First-principles data

Calculations on a neutral Ag-on-In antisite in Ni$_4$AgIn [F$\bar{4}$3m, cubic] (24-atom cell) with GGA-PBEsol (remark: doubtful) yield a net spin moment of the cell of 1.135 μB.

Calculations on a neutral Ga vacancy (site 2 of 2) in InGaAs2 [I-42m] (32-atom cell, from the pure elements) with PET-MAD-S 1.6 (machine-learned potential) yield a formation energy of 3.58 eV.